Computed values

Task: estimate the r2SCAN+rVV10 result for orthorhombic Ba$_{2}$SrBi$_{2}$ in Cmc2$_{1}$, No. 36.
Answer: E(VB) − E(VB−1) 0.00 eV

Task: estimate the r2SCAN meta-GGA result for ZrAuIn in F-43m.
Answer: E(VB) − E(VB−1) 0.00 eV

Q: What does r2SCAN meta-GGA give for rhombohedral LiAuF$_{6}$ in R-3, No. 148?
A: The E(VB) − E(VB−1) is 0.13 eV.

Q: What does r2SCAN+rVV10 give for RbK3Cl4 in Pm-3m?
A: The E(VB) − E(VB−1) is 0.00 eV.

Task: estimate the r2SCAN+rVV10 result for trigonal Li$_{2}$SrCaBi$_{2}$ in P-3m1, No. 164.
Answer: E(VB) − E(VB−1) 0.29 eV

Task: estimate the r2SCAN meta-GGA result for CaAlNpO6 in P-31c.
Answer: E(VB) − E(VB−1) 0.03 eV

Q: What does r2SCAN+rVV10 give for monoclinic SiH$_{3}$I in P2$_{1}$/c, No. 14?
A: The E(VB) − E(VB−1) is 0.00 eV.

Task: estimate the r2SCAN+rVV10 result for monoclinic Cs$_{3}$NaAg$_{2}$As$_{2}$ in Pm, No. 6.
Answer: E(VB) − E(VB−1) 0.13 eV

Q: What does r2SCAN meta-GGA give for Ca4Cu3Zn2P5 in P63/mmc?
A: The E(VB) − E(VB−1) is 0.00 eV.

Q: What does r2SCAN meta-GGA give for Ba4Pb2Zn4B14O31 in P1?
A: The E(VB) − E(VB−1) is 0.07 eV.

Task: estimate the r2SCAN meta-GGA result for orthorhombic Ca$_{3}$GaN$_{3}$ in Cmcm, No. 63.
Answer: E(VB) − E(VB−1) 0.08 eV

Task: estimate the r2SCAN+rVV10 result for monoclinic NaTl$_{3}$Ce$_{2}$S$_{6}$ in C2/m, No. 12.
Answer: E(VB) − E(VB−1) 0.37 eV

Task: estimate the r2SCAN meta-GGA result for orthorhombic Mg$_{2}$WO$_{5}$ in Cmcm, No. 63.
Answer: E(VB) − E(VB−1) 0.25 eV

Task: estimate the r2SCAN meta-GGA result for monoclinic Na$_{2}$DyIO$_{6}$ in P2$_{1}$/c, No. 14.
Answer: E(VB) − E(VB−1) 0.00 eV

Task: estimate the r2SCAN+rVV10 result for (NH4)2HAsO4 in P21/c.
Answer: E(VB) − E(VB−1) 0.00 eV

Task: estimate the r2SCAN+rVV10 result for Sr2SiTe2S2 in P21/m.
Answer: E(VB) − E(VB−1) 0.62 eV

Q: What does r2SCAN+rVV10 give for orthorhombic RbScP$_{2}$S$_{6}$ in Fdd2, No. 43?
A: The E(VB) − E(VB−1) is 0.03 eV.

Q: What does r2SCAN+rVV10 give for tetragonal Ba$_{8}$Sb$_{4}$H$_{2}$O in I4/mmm, No. 139?
A: The E(VB) − E(VB−1) is 0.00 eV.

Q: What does r2SCAN meta-GGA give for rhombohedral NaScS$_{2}$ in R-3m, No. 166?
A: The E(VB) − E(VB−1) is 0.00 eV.

Q: What does r2SCAN meta-GGA give for orthorhombic Bi$_{2}$WO$_{6}$ in Cmc2$_{1}$, No. 36?
A: The E(VB) − E(VB−1) is 0.00 eV.

Q: What does r2SCAN+rVV10 give for monoclinic Rb$_{2}$NaYBr$_{6}$ in P2$_{1}$/c, No. 14?
A: The E(VB) − E(VB−1) is 0.00 eV.

Q: What does r2SCAN+rVV10 give for monoclinic C$_{2}$H$_{5}$O$_{3}$Re in P2$_{1}$/c, No. 14?
A: The E(VB) − E(VB−1) is 0.00 eV.

Task: estimate the r2SCAN meta-GGA result for Sc2Te2S2O13 in P-1.
Answer: E(VB) − E(VB−1) 0.03 eV

Task: estimate the r2SCAN+rVV10 result for Ca3DyAs3 in Cc.
Answer: E(VB) − E(VB−1) 0.00 eV

Q: What does r2SCAN meta-GGA give for CaHf2WO8 in Cmmm?
A: The E(VB) − E(VB−1) is 0.38 eV.

Q: What does r2SCAN+rVV10 give for monoclinic Ca$_{4}$SiI$_{4}$ in C2/m, No. 12?
A: The E(VB) − E(VB−1) is 0.70 eV.

Q: What does r2SCAN meta-GGA give for hexagonal SrO in P6$_{3}$/mmc, No. 194?
A: The E(VB) − E(VB−1) is 0.00 eV.

Task: estimate the r2SCAN meta-GGA result for monoclinic YZrO$_{3}$ in C2, No. 5.
Answer: E(VB) − E(VB−1) 0.01 eV

Q: What does r2SCAN meta-GGA give for orthorhombic Dy(SO$_{4}$)F in Pnma, No. 62?
A: The E(VB) − E(VB−1) is 0.03 eV.

Q: What does r2SCAN+rVV10 give for C12H15N3O in P-1?
A: The E(VB) − E(VB−1) is 0.23 eV.

Task: estimate the r2SCAN meta-GGA result for cubic BaSnO$_{3}$.
Answer: E(VB) − E(VB−1) 0.00 eV

Task: estimate the r2SCAN meta-GGA result for monoclinic CdBe$_{2}$F$_{6}$ in C2/c, No. 15.
Answer: E(VB) − E(VB−1) 0.00 eV